## In7PAs6 (R3)
PET-OMat-S (machine-learned potential) results
C44: 23.36 GPa
Poisson's ratio (Voigt–Reuss–Hill average): 0.270
Vickers hardness (empirical model): 4.031 GPa
longitudinal wave speed cL in a polycrystal: 4.030 km/s
transverse sound velocity vt of the polycrystalline aggregate: 2.261 km/s
Debye temperature from elastic constants: 243.4 K